DFT results

When Y5Pd2Sb (I4/mcm) is calculated with r2SCAN, the interband ε2 (3 eV) is 8.2 and the interband ε2 (5 eV) is 7.1.